First-principles data

vapor-phase protonolysis of Hf(N(CH₃)₂)4 with HI, yielding Hf(N(CH₃)₂)3I + HN(CH₃)₂
functional: r2SCAN-D4//ωB97X-D3(BJ)
remark: the same calculation in ωB97M-V missed its lab check on transition metals' reaction enthalpies
enthalpy change of the reaction at 298 K: -111.8 kJ mol⁻¹